First-principles data

DD-RSH-CAM predicts that the point defect Rh_Zr in polar orthorhombic ZrO2 has a distance from the Rh atom to its nearest neighbour, O (charge -4) of 2.03 Å, a displacement of the Rh atom from the lattice site (charge -4) of 1.18 Å, a distance from the Rh atom to its nearest neighbour, O (charge -5) of 2.01 Å and a displacement of the Rh atom from the lattice site (charge -5) of 1.29 Å. DD-RSH-CAM gives Rh on Ti's site in Pb2ZrTiO6 in R3m a distance from the Rh atom to its nearest neighbour, O (charge -3) of 2.02 Å and a displacement of the Rh atom from the lattice site (charge -3) of 0.76 Å. r²SCAN predicts that the point defect Rh_Zr in ordered Hf0.5Zr0.5O2 in No. 4 (an ordered alloy) has a distance from the Rh atom to its nearest neighbour, O (charge +2) of 1.88 Å, a displacement of the Rh atom from the lattice site (charge +2) of 0.33 Å, a distance from the Rh atom to its nearest neighbour, O (charge -1) of 2.02 Å, a displacement of the Rh atom from the lattice site (charge -1) of 0.36 Å, a distance from the Rh atom to its nearest neighbour, O (charge -2) of 2.07 Å and a displacement of the Rh atom from the lattice site (charge -2) of 0.36 Å. r²SCAN predicts that Rh on Ba's site in rhombohedral BaTiO3 in R3m has a distance from the Rh atom to its nearest neighbour, O (charge -1) of 2.06 Å and a displacement of the Rh atom from the lattice site (charge -1) of 1.60 Å.